DFT results

formula, space group, functional, result
tetragonal La₄ScGa₅, "P4/mmm, No. 123", r2SCAN meta-GGA, elastic constant C11 82.3 GPa; elastic constant C12 48.1 GPa; elastic constant C13 48.5 GPa; elastic constant C33 89.2 GPa; elastic constant C44 41.0 GPa; elastic constant C66 51.7 GPa
CaY2HfAs4, P2/m, r2SCAN meta-GGA, elastic constant C11 157 GPa; elastic constant C12 39.8 GPa; elastic constant C13 52.6 GPa; elastic constant C22 152 GPa; elastic constant C23 52.2 GPa; elastic constant C33 140 GPa